DFT results

B3LYP predicts that Na2CuCaYS4 (space group #111) (remark: doubtful: it includes the strain energy of another functional's geometry) has a formation energy referenced to the P-43m phases of Na3CaYS4 and Cu3CaYS4 of -10.14 meV per atom.